DFT results

| Compound | Symmetry | Theory | Remark | net magnetization [μB per atom] |
|---|---|---|---|---|
| orthorhombic EuF₃ | - | DFT (LDA) | - | 1.50 |
| perovskite NiKF₃ | Pm-3m, No. 221 | r2SCAN+D3 | in its own antiferromagnetic order | 0.00 |